DFT results

When a surface Ru atom (bonded to 9 Ru, and to O of the adsorbate; 1.2 Å below the adsorbate-free surface's top heavy atom; one of 3 alike) beside reacted MeSO3H (split into CH3O3S (on Ru) and H (on O)) on Ru(0001)-(2×2) with 0.25 ML of O in hcp sites (surface coverage 0.99 nm⁻²) is calculated with r2SCAN ΔSCF on r2SCAN+rVV10 geometries (remark: its lab check passed, but had no case like this; other products may be lower), the core-level Ru 3d5/2 binding energy (from the Fermi level, calibrated to one measured line) is 279.91 eV, the core-level Ru 3d5/2 binding-energy shift (relative to the substrate's own line) is -0.08 eV, the initial-state part of the Ru 3d5/2 shift (relative to the substrate's own line) is -0.07 eV and the final-state (screening) part of the Ru 3d5/2 shift (relative to the substrate's own line) is -0.01 eV.
We ran PBEsol ΔSCF on r2SCAN+rVV10 geometries on a surface Ru atom (bonded to 6 Al and 4 Ru, and to Br of the adsorbate; 0.1 Å above the adsorbate-free surface's top heavy atom; one of 2 alike) beside adsorbed atomic Br on clean RuAl(110) (surface coverage 1.00 nm⁻²) (remark: its lab check passed, but had no case like this; its calibration, in a metal, may not carry over) and found that its core-level Ru 3d5/2 binding energy (from the Fermi level, calibrated to one measured line) is 278.75 eV.